First-principles data

periodic (111) heterostructure of alternating B1-phase MgO and ZnO layers, cation planes per layer: 1/1, stress: 0, space group: R-3m, axes: pseudocubic, a ≤ b ≤ c by PBEsol (remark: not checked against measurements) => unit-cell edge length a 4.238 Å, cell length b 4.238 Å, c-axis length 4.238 Å, cell volume divided by the number of formula units 19.03 Å3, maximum deviation of the cell angles from 90° 0.3 degrees
Al0.67Sc0.33N with 4.17% of anion sites occupied by P, in the layered hexagonal form held flat, cell and ions relaxed to zero stress, single Al32Sc16P2N46 SQS cell by LDA (remark: not checked against measurements) => unit-cell edge length a 3.455 Å, unit-cell parameter c 4.231 Å